hydroxyl-covered (111) facet of bixbyite-structured In2O3 carrying 3.4 bridged OH groups per square nanometer, after taking up 4.5 HCl per square nanometer, 1.78 nm² supercell
functional: r2SCAN+rVV10
remark: a rebuilt layer, which a real surface needn't reach; from a provisional projection
mean ICOHP of the intact back bonds to In before the modification (surface O bonded to 1 H of the added atoms): -3.96 eV
mean ICOHP of the intact back bonds to In after the modification (surface O bonded to 1 H of the added atoms): -2.89 eV

initially bare InP(110), after adsorbing 6.1 HCl per nm², 1.47 nm² cell
functional: r2SCAN+rVV10
remark: a rebuilt layer, which a real surface needn't reach; from a provisional projection
mean ICOHP of the intact back bonds to In before the modification (surface P bonded to 1 H of the added atoms): -4.69 eV
mean ICOHP of the intact back bonds to In after the modification (surface P bonded to 1 H of the added atoms): -4.48 eV